Computed values

compound; case; theory; remark; minimum Ag–Cu separation [Å]; Bader charge of the Ag solute [e]; Δδ_n (normal expansion, relative to clean GB) [Å]
fcc Cu Σ9 (114)[1-10] symmetrical tilt grain boundary containing Ag; substituted for Cu, areal solute concentration 0.92 atoms/nm²; r2SCAN meta-GGA; a lower structure may exist; 2.60; -0.11; 0.04